DFT results

According to SevenNet-0 (machine-learned potential), MgAgCl3 [P-31m] (remark: doubtful: it relaxed to a cell whose proportions differ from the given one's by over 8%) has a volume per atom of 26.2 Å³/atom.
At the PBEsol level, CuCd2AlSe4 [I-42m] shows a Debye temperature derived from elastic moduli of 226.0 K.
At the r²SCAN level, Ti2TaZrN4 [I4/mmm] (on the lattice of Ti2TaNbN4) shows an average DOS within approximately ±0.2 eV of the Fermi level of 0.403 states/eV per atom.
At the r²SCAN level, TaWMo₂ [C2/m, No. 12] shows an a of 5.530 angstrom, a b-axis length of 8.971 angstrom, a c-axis length of 2.775 angstrom, a volumetric mass density of 14.27 g cm⁻³, an average nearest-neighbor distance ⟨dNN⟩ of 2.751 angstrom and a conventional unit cell angle β of 109.8 degrees.
According to PBEsol, Rh₅Ni [P4/mmm, No. 123] (remark: without LO-TO splitting) has a highest optical phonon frequency at Γ of 259 cm-1.
According to PET-MAD-S 1.6 (machine-learned potential), Ag5Sn [C2] has a lowest optical-branch frequency at the BZ center (negative for an imaginary mode) of 62.64 cm-1.
According to r2SCAN+D3(BJ), Na₂CdHfSe₂Te₂ [Fmm2, No. 42] (remark: doubtful) has a hole conductivity effective mass (directional harmonic mean) of 0.916 m_e.
At the r2SCAN+rVV10 level, tetragonal copper nitroprusside (FeCuC₅N₆O) (+2.4% biaxial strain in the (001) plane, other dimensions held) shows a magnetic moment per atom of 0.07 Bohr magnetons per atom.
At the rVV10 level, ZrGaAl₂ [I4/mmm, No. 139] (remark: without LO-TO splitting) shows a highest optical phonon frequency at Γ of 289 cm-1.
According to r2SCAN+D4, CdMg2S2Se [Imm2] (remark: doubtful) has a hole conductivity effective mass (directional harmonic mean) of 0.862 m_e.
At the PET-OMat-S (machine-learned potential) level, ordered Ag₃AuTe₀.₅Se₁.₅ [R3, No. 146] shows a transverse wave speed cT in a polycrystalline solid of 0.921 km s⁻¹ and a Debye temperature derived from elastic moduli of 108.4 K.
According to PBEsol, BaCaLaNbO₆ [I4̄, No. 82] has a volume per atom of 14.9 Å³/atom.
At the PET-MAD-S 1.6 (machine-learned potential) level, CsIrTe₂ [P6₃/mmc, No. 194] shows a bulk elastic modulus of 43 GPa.
At the HSE06 level, face-centered cubic iridium (-1.5% uniaxial strain along [111]) shows a computed band gap of 0.00 eV. Experiment gives unstrained Ir (fcc, Fm-3m) a band gap of 0 eV (a metal, no gap).
At the SG4 level, SrScSb [I4/mmm, No. 139] (remark: without LO-TO splitting) shows a highest optical phonon frequency at Γ of 220 cm-1.
At the r²SCAN level, Sc3Rh2Ag [P4/mmm] shows a Drude ħω_p (rms average over x, y and z) of 4.693 eV, an ab-plane unscreened plasma frequency of 4.391 eV, a c-axis unscreened plasma energy of 5.246 eV, a directionally averaged resistivity–mean free path product of 13.01 10⁻¹⁶ Ω m², a bulk resistivity × MFP, basal plane of 14.29 10⁻¹⁶ Ω m² and a product of resistivity and electron mean free path along the c direction of 11.04 10⁻¹⁶ Ω m².
At the PBEsol level, MnRuNiAl [F4̄3m, No. 216] (+1.5% uniaxial strain along [001]) shows a volume per atom of 12.5 Å³/atom.
At the rVV10 level, Co₂CrS₄ [P4̄2m, No. 111] shows a magnetic moment per atom of 0.26 Bohr magnetons per atom.
At the HSE06 level, ZrRuIrSi₂ [I4̄m2, No. 119] shows a volume per atom of 15.3 Å³/atom.
According to r²SCAN, Sc₂S₂Te [P3̄m1, No. 164] has a ΔEf of -1.85 eV/atom.
According to MN12-SX, NaTlSeTe [I2₁2₁2₁, No. 24] (on the lattice of NaInSeTe) has a computed band gap of 1.44 eV.
According to HSE06, BaAu₂PbTe₄ [I222, No. 23] has a computed band gap of 0.17 eV.
According to optPBE-vdW, CaCdRuZn₃ [R3m, No. 160] has a volume per atom of 18.0 Å³/atom.
At the r²SCAN level, ordered Zr₀.₇₅Ti₀.₂₅TaSi [I4mm, No. 107] shows a volumetric mass density of 9.019 g cm⁻³, an average nearest-neighbor distance ⟨dNN⟩ of 2.723 angstrom, an a of 5.383 angstrom, a c-axis length of 14.71 angstrom, a mean bond length at the Zr site for 5-fold coordination of 2.785 angstrom and a mean bond length at the Ti site for 5-fold coordination of 2.779 angstrom.